Calculated properties

formula	case	method	remark	result
Cu(P(CH3)3)(acac) adsorbed on Cu(111)	acac: acetylacetonate	r2SCAN+rVV10//rev-vdW-DF2	the same calculation in rev-vdW-DF2 missed its lab check	adsorbate binding energy (negative = attractive) -2.34 eV; formation energy relative to Cu(s), CH$_4$(g), H$_2$O(g), PH$_3$(g) and H$_2$(g) 5.56 eV
cyclo-CH(CH$_3$)CH$_2$CH$_2$CH$_2$CH$_2$ adsorbed on Ru(0001)	-	rev-vdW-DF2	this method missed its lab check	adsorbate binding energy (negative = attractive) -0.77 eV; E$_f$ (vs. CH$_4$(g), H$_2$(g)) 3.23 eV
AlMe2(OiPr) adsorbed on amorphous InGaZnO4 with 6.9 OH per nm²	coverage 0.86 per nm², intact	HSE06-D3//r2SCAN+rVV10	not checked against measurements; one small patch, and a learned potential made the glass; counts from the monomer, though the vapour can be largely dimers; the surface is metastable, as it has a lower form; a bond of the surface opens	electronic adsorption energy ΔE$_{ads}$, exothermic negative -2.91 eV
benzotriazole adsorbed on bare NiAl(110)	coverage 1.08 per nm², intact	vdW-DF2	the same calculation in r2SCAN+rVV10 missed its lab check	electronic adsorption energy ΔE$_{ads}$, exothermic negative -0.58 eV
Al(NEt2)3 adsorbed on hydroxylated α-Al2O3(0001), with 15.3 bridging OH per nm²	not dissociated, surface concentration 0.73E14 cm-2	r2SCAN+rVV10	not checked against measurements; counts from the monomer, though the vapour can be largely dimers; a bond of the surface opens	electronic adsorption energy ΔE$_{ads}$, exothermic negative -1.75 eV
BCl$_3$ on an otherwise clean W(110) surface	not dissociated, surface concentration 0.88E14 cm-2	r2SCAN+rVV10	this method missed its lab check; at best metastable, as a reacted form is lower in r2SCAN+rVV10	electronic adsorption energy ΔE$_{ads}$, exothermic negative -2.35 eV
Ti(OMe)4 adsorbed on β-Si3N4(0001) with 6.0 NH2 and 6.0 NH per nm²	not dissociated, surface concentration 0.67E14 cm-2	HSE06-D3//r2SCAN+rVV10	not checked against measurements; counts from the monomer, though the vapour can be largely dimers	electronic adsorption energy ΔE$_{ads}$, exothermic negative -1.01 eV
CF3COOH adsorbed on Si(100)-(2×1), with one Cl on each dimer atom	coverage 0.85 per nm², intact	RPBE-D3//r2SCAN+rVV10	not checked against measurements; at best metastable, as a reacted form is lower in r2SCAN+rVV10	electronic adsorption energy ΔE$_{ads}$, exothermic negative -0.23 eV
Ru(tmm)(CO)3 adsorbed on Al-terminated RuAl(100)	tmm: trimethylenemethane	optB88-vdW//rev-vdW-DF2	the same calculation in rev-vdW-DF2 missed its lab check	adsorbate binding energy (negative = attractive) -1.71 eV; ΔE$_{form}$ (ref. Ru(s), CH$_4$(g), H$_2$O(g), H$_2$(g)) 8.23 eV
H2 adsorbed on Mo(110) precovered with 8.0 O per nm²	1.12 nm² cell	RPBE//rev-vdW-DF2	the same calculation in rev-vdW-DF2 missed its lab check on clean surfaces	adsorbate binding energy (negative = attractive) 0.02 eV
I/TiSi(210) (adatom, Si-terminated surface, b < c < a)	-	RPBE//rev-vdW-DF2	the same calculation in rev-vdW-DF2 missed its lab check	adsorbate binding energy (negative = attractive) -2.09 eV; E$_f$ (vs. HI(g), H$_2$(g)) -1.06 eV
SiF$_3$I adsorbate on the Si termination of hexagonal MoSi$_2$(10$\bar{1}$1)	-	RPBE//rev-vdW-DF2	the same calculation in rev-vdW-DF2 missed its lab check	adsorbate binding energy (negative = attractive) 0.16 eV; reaction energy of formation from gaseous HF, SiH$_4$, HI and H$_2$ -3.82 eV